Calculated properties

Task: estimate the r2SCAN meta-GGA result for a (110) slab of tetragonal Al₃Ni₂Pd (space group P4/mmm, no. 123) (6.2 Å slab).
Answer: avg. NN distance rNN 2.467 angstrom, height difference between the highest and lowest nuclei in the film 4.251 angstrom and smallest interatomic separation 2.372 angstrom

Q: What does HSE06 hybrid DFT give for a (001) surface slab of PdLaGe₂ (thickness ≈ 9 Å)?
A: The near-Fermi-level density of states (DOS, window half-width ≈ 0.2 eV) is 0.338 states/eV per atom.